Calculated properties

dissociative electron attachment to gas-phase C<sub>2</sub>HF<sub>3</sub> yielding H⁻ and C<sub>2</sub>F<sub>3</sub>, parent molecule: trifluoroethylene by PBE0-D3(BJ)//ωB97X-D3(BJ) (remark: not checked against measurements) → thermochemical threshold energy at 0 K 4.27 eV
the gas-phase dissociative ionization e⁻ + Ru(CO)4(NMe3) → Ru(CO)4⁺ + NMe3 + 2 e⁻ by B2GP-PLYP-D3(BJ)//ωB97X-D3(BJ) (remark: not checked against measurements) → thermochemical threshold energy at 0 K 8.97 eV